Task: estimate the r2SCAN result for α-Pd₃Mg (I4/mmm) (species: O2).
Answer: energy given off on taking up O2 8.49 eV per molecule and mass that the first step takes up as O2 1.9 %

Q: What does r2SCAN give for ZnSc₄S₂ (Cmcm) (species: O2)?
A: The energy given off on taking up O2 is 13.17 eV per molecule and the mass that the first step takes up as O2 is 1.8 %.

Task: estimate the r2SCAN result for vanadium aluminum carbide MAX phase (species: O2).
Answer: energy given off on taking up O2 10.17 eV per molecule and mass that the first step takes up as O2 17.0 %

Task: estimate the r2SCAN result for PtRu₂Ta (P4/mmm) (species: O2).
Answer: energy given off on taking up O2 7.68 eV per molecule and mass that the first step takes up as O2 2.3 %